First-principles data

r²SCAN predicts that the (010) surface of CaLaMnC2 in Pnma has a work function of 3.28 eV. r²SCAN predicts that Ta3Mn3C in P4/mmm has a bulk modulus of 150 GPa. r2SCAN+rVV10 predicts that trigonal HfInPo in P-3m1 has a formation energy of -0.24 eV per atom. r2SCAN+U+rVV10 predicts that tetragonal titanium tungsten oxide (TiW<sub>2</sub>O<sub>6</sub>) in P4<sub>2</sub>/mnm has a formation energy of -2.44 eV per atom. r²SCAN gives orthorhombic vanadium iron nickel silicide (V<sub>3</sub>FeNi<sub>2</sub>Si<sub>3</sub>) in Amm2 a shear modulus of 114 GPa and a Young's modulus of 282 GPa. r²SCAN predicts that orthorhombic zinc titanium oxide (Zn<sub>3</sub>TiO<sub>5</sub>) in Pca2<sub>1</sub> has a theoretical band gap of 2.56 eV. r2SCAN+U gives monoclinic lutetium iron oxide (LuFe<sub>2</sub>O<sub>4</sub>) in P2/m a bulk modulus of 165 GPa. Experiment gives LuFe2O4 (M1 monoclinic C2/m) a bulk modulus of 132 GPa (powder, 298 K, B0' fixed at 4, synchrotron XRD). r2SCAN+U gives cubic copper cadmium technetium oxide (Cu<sub>3</sub>CdTc<sub>4</sub>O<sub>12</sub>) in Im-3 a net moment per magnetic atom with spins free to turn of 0.22 μB. r²SCAN gives rhombohedral nickel iron oxide (Ni<sub>3</sub>Fe<sub>3</sub>O<sub>8</sub>) in R-3m a shear modulus of 60 GPa and a Young's modulus of 165 GPa. r2SCAN+rVV10 gives triclinic lanthanum niobium selenide (LaNbSe<sub>4</sub>) in P-1 a volume of 23.7 Å³ per atom. r²SCAN gives tetragonal titanium germanide (TiGe<sub>3</sub>) in I4/mmm a formation energy of -0.12 eV per atom. r2SCAN+rVV10 predicts that LaNi2Ag3Sb4 in Pc (no spin) has a volume of 21.2 Å³ per atom. r²SCAN gives Mn2ZnGa in P4/mmm a magnetic moment of 0.00 μB per atom. r2SCAN+rVV10 predicts that rhombohedral In<sub>5</sub>BiSb<sub>3</sub>As in R3m has a formation energy of -0.17 eV per atom. r²SCAN gives BaInNb2N5 in P21 a density of 5.32 g/cm³, an energy above competing phases of 99 meV/atom and a cohesive energy of 5.44 eV/atom. r²SCAN predicts that TaW2N5 in C2/m has a volume of 11.7 Å³ per atom. r²SCAN predicts that rhombohedral manganese hafnium oxide (MnHfO<sub>3</sub>) in R-3 has a volume of 12.1 Å³ per atom. r²SCAN predicts that D88 Zr<sub>5</sub>Si<sub>3</sub> has a density of 5.82 g/cm³, an energy above competing phases of 22 meV/atom and a states at Fermi level of 0.37 per eV per atom. Measurements on Zr5Si3 (P63/mcm) find a density of 6.01 g/cm³ (impurity-stabilised (C, N, B or O)). r²SCAN gives the monoclinic intermetallic MnPdPt (10-1) surface in Pm a surface energy of 1.81 J/m². r²SCAN predicts that WIr12In3B2 in P-4m2 has a density of 18.32 g/cm³, a cohesive energy of 6.51 eV/atom and a states at Fermi level of 0.29 per eV per atom. r2SCAN+U predicts that Ba2FeCrO5 in P4/nmm has a volume of 14.2 Å³ per atom. r2SCAN+U predicts that triclinic manganese tungsten oxide (Mn<sub>2</sub>WO<sub>5</sub>) in P-1 has a volume of 14.4 Å³ per atom. r²SCAN gives monoclinic Sr<sub>2</sub>WO<sub>4</sub>S in P2/c a magnetic moment of 0.00 μB per atom. r2SCAN+U predicts that orthorhombic NiFe<sub>2</sub>SiO<sub>6</sub> in Pbca has a largest atomic moment of 3.82 μB, a magnetisation of 0.21 T and a lead of parallel spins over the best other order of -176 meV per magnetic atom.